DFT results

| Compound | Method | Remark | Electronic reaction energy ΔE_r [eV] | Gibbs free energy of reaction at 200 °C and 1 bar partial pressure of each gas [eV] | Gibbs free energy of reaction at 300 °C and 1 bar partial pressure of each gas [eV] | Gibbs free energy of reaction at 400 °C and 1 bar partial pressure of each gas [eV] |
|---|---|---|---|---|---|---|
| overall reaction W(CO)6(g) + 4 CH3CH2OH(g) → W(s) + 6 CH3CHO(g) + 2 CO2(g) | optB88-vdW//rev-vdW-DF2 | this method missed its lab check, putting depositions too far uphill | 1.25 | -1.19 | -1.62 | -2.04 |
| the reaction Zr(CH3)2Cp2(g) + 4 SiH3Cl(g) → ZrSi2(s) + CpH(g) + 2 SiCl2(g) + 7/2 C2H4(g) + 4 H2(g) | RPBE//rev-vdW-DF2 | this method missed its lab check, putting depositions too far uphill | 3.06 | -0.57 | -1.31 | -2.04 |